DFT results

gas-phase dissociative electron attachment e⁻ + BCl(NEt2) → BCl + NEt2⁻
functional: CCSD(T)//ωB97X-D3(BJ)
remark: not checked against measurements
thermochemical threshold at 0 K: 2.81 eV

amorphous Si3N4 with 4.3 NH2 and 4.3 NH per 100 Å² of surface, reaction N-H* + HfCp(NMe2)3 → N-Hf(C5H5)(NMe2)2* + HNMe2 (HfCp(NMe2)3 = (cyclopentadienyl)tris(dimethylamido)hafnium) at a full inhibitor layer of CF3COOH (bound by CF3COOH + NH2* → C2O2F3* + NH3; 3.4 per nm²), supercell area 1.16 nm², p_gas = 10 Pa
functional: transition-state theory on optB88-vdW//r2SCAN+rVV10
remark: not checked against measurements; from a constrained structure, not a true saddle; its edge-sharing tetrahedra may be unusually reactive; one patch of a glass that a learned potential made; the slab has a lower form; with estimated vibrations
kB T² d ln k/dT for the reaction from the adsorbed state at 250 °C: 2.58 eV
lg(k/s⁻¹) for the reaction starting from the adsorbed state, 250 °C: -13.9
log10 of the reactive uptake coefficient at 250 °C: -23.9

bare Cu(111), band of the twist of CH2 bonded to C and S (mixed with the rock of CH3 bonded to C; the lower in wavenumber of 2 such; one mode per cell) at the reacting site after the step EtSH → SEt* + H* (EtSH dissociates at a bond to H), 0.9 nm² cell
functional: r2SCAN+rVV10
remark: not checked against measurements; the product may have lower forms
IR intensity per cell from the dynamic dipole normal to the surface: 0.3 km/mol

gaseous Ni(NMe2)2, name: bis(dimethylamido)nickel
functional: ωB97M-V//ωB97X-D3(BJ)
remark: not checked against measurements; a ground state's spin is unsure
electron affinity (vertical): 1.23 eV
AEA: 1.38 eV

gaseous triethoxyborane (B(OEt)3), B atom (bonded to 3 O), single molecule in vacuum
functional: r2SCAN+rVV10
length of the B–O bond: 1.37 Å

reaction of water with Si(OH)F2–CH2SiH3 (model compound for SiC or SiCO) that cleaves the Si–C linkage in aqueous solution, associative pathway in pure water, 3 extra explicit H2O
functional: ωB97M-V/SMD//B3LYP-D4
remark: this method missed its lab check
ΔG‡(25 °C, largest rise from reactants or any earlier minimum): 160.2 kJ/mol
log₁₀(k_TST/s⁻¹) per bond (pure H₂O, 25 °C): -15.3

clean Mo(110), reaction MoCl5 → MoCl4* + Cl* at a full inhibitor layer of benzotriazole (bound by benzotriazole → C6H5N3*; 2.0 per nm²), less one molecule per cell,, supercell area 1.54 nm², p_gas = 10 Pa
functional: transition-state theory on r2SCAN+rVV10
remark: not checked against measurements; an upper limit; with estimated vibrations
log10 of the reactive uptake coefficient at 400 °C: 0.0

hydrolytic cleavage of the silicon–carbon bond of the low-k organosilicate model compound Si(CH3)3-CH3 by H3O⁺ in aqueous acid, 3 additional explicit waters, etchant concentration 1 mol/L, direct mechanism with no adduct formation, alternative to the lowest-energy path located
functional: ωB97M-V/C-PCM//B3LYP-D4
remark: this method missed its lab check; probably too high, as the hydronium must stay beside the bond
ΔG‡(25 °C, largest rise from reactants or any earlier minimum): 166.8 kJ/mol

SiO2/4H-SiC structure with polar interfaces, C atom (bonded to 1 H at 1.08 Å and 3 Si at 1.86 to 1.87 Å; bonded to the added H; 3.9 Å into the 4H-SiC from the interface at the Si face (0001) of 4H-SiC) at a Si vacancy with added 4 H (charge 0; 3.2 Å into the 4H-SiC from the interface at the Si face (0001) of 4H-SiC) in a stack
functional: HSE06 ΔSCF
remark: atoms' shifts narrowly missed their lab check; one small model of the interface
C 1s CLS vs. the same atom with the defect absent: 0.03 eV

wurtzite Al0.75Sc0.25N with 16.7% La on the cation sublattice, (0001) monodomain film, in-plane biaxial strain -3%, a single quasi-random Al28Sc12La8N48 configuration
functional: LDA
remark: not checked against measurements
stiffness tensor element c11: 212 GPa
stiffness tensor element c12: 139 GPa
stiffness tensor element c13: 118 GPa
stiffness tensor element c33: 261 GPa
stiffness tensor element c44: 43 GPa

a-InGaO (In:Ga = 1:1), In atom (bonded to 6 O; 2.75 Å from the defect) at an O vacancy holding one H (charge +1; as H on metal; the missing O was bonded to 3 In and 1 Ga; nearest metals Ga at 1.9 Å, In at 2.2 Å, In at 2.5 Å, In at 2.8 Å and In at 3.2 Å)
functional: LAK on r2SCAN geometries
remark: such values missed their lab check, which had only other elements; a learned potential made the glass
¹¹⁵In nuclear quadrupole coupling constant (C_Q): -188 MHz

otherwise H-covered Si(001)-2×1, with its top layer of Ge, reaction B2H6(g) → BH3* + BH3(g) (dissociative adsorption) at the two atoms of one dimer (bare Ge and bare Ge), 2.36 nm² cell
functional: HSE06-D3(BJ)//r2SCAN+rVV10
remark: not checked against measurements
ΔE_ads before reaction (negative if bound): -0.43 eV
E_rxn (separated products vs. separated reactants): 0.55 eV